Computed values

## TiNbMoCu (space group F4̄3m), biaxially strained by +1% in the (001) plane, cell otherwise fixed
HSE06 hybrid DFT results
lowest optical phonon at the zone centre (negative if imaginary): 168.6 cm⁻¹

## BeCd₃S₂Se₂ (space group R3m)
PET-MAD-S 1.6 (machine-learned potential) results
volume: 24.1 Å³ per atom

## indium(III) sulfide (In₂S₃) (space group R3̄c), [0001]–[11̄00] shear strain: +3%
r2SCAN+rVV10 results
energy relative to the unstrained cell: 1.428 meV/atom
shear stress: 0.688 GPa

## GaWCN (space group P3m1), with the lattice vectors of AlWCN
r2SCAN meta-GGA results
theoretical band gap: 0.00 eV

## Mn₅Si (space group R32)
r2SCAN meta-GGA results
remark: doubtful
bulk modulus: 103 GPa

## ZrRhPdAl (space group I4̄m2)
r2SCAN+SOC results
density of states within about 0.2 eV of the Fermi level: 0.338 states/eV per atom
mean Fermi velocity: 2.857 10⁵ m/s

## ordered PbGe₀.₅Sn₀.₅ (space group P3m1), (0001)-plane biaxial strain: -0.8%
HSE03 results
density of states within about 0.2 eV of the Fermi level: 0.129 states/eV per atom
energy relative to the unstrained cell: 1.136 meV/atom
mean in-plane stress, positive in tension: -0.660 GPa

## Nb₂S (space group P4/nmm)
M06-SX results
density of states within about 0.2 eV of the Fermi level: 0.349 states/eV per atom

## ordered IrPTe₀.₇₅S₀.₂₅ (space group R3), biaxially strained by +3% in the (0001) plane, cell otherwise fixed
DFT (PBEsol) results
remark: without LO-TO splitting
top optical phonon: 367 cm⁻¹

## ordered Cd₀.₂₅Hg₀.₇₅Te₀.₅Se₀.₅ (space group C2)
r2SCAN meta-GGA results
density: 7.247 g/cm³
mean distance to the nearest neighbour: 2.713 Å
lattice constant a: 14.23 Å
lattice constant b: 6.374 Å
lattice constant c: 6.366 Å
β of the conventional cell: 116.5 °

## LaBiO₄ (space group C2/c)
SevenNet-l3i5 (machine-learned potential) results
volume: 15.2 Å³ per atom

## ordered Na₀.₅Li₀.₅AlSe₂ (space group I4̄)
DFT (PBEsol) results
elastic Debye temperature: 214.3 K

## TiCrMo (space group Imma)
PET-OMat-S (machine-learned potential) results
energy of formation: -0.02 eV per atom

## CdHgS2 (space group P-4m2), 1 + 1 superlattice
Stillinger-Weber (force field) results
volume: 25.0 Å³ per atom

## WTi₃N₄ (space group Pmm2)
DFT (PBEsol) results
net moment: 0.17 μB per atom

## MgAgCu₂ (space group P4/mmm)
DFT (PBEsol) results
density of states within about 0.2 eV of the Fermi level: 0.305 states/eV per atom
mean Fermi velocity: 10.56 10⁵ m/s
shear modulus (Hill average): 40.73 GPa
Young's modulus (Hill average): 108.4 GPa
elastic constant C11: 134.7 GPa
elastic constant C12: 88.80 GPa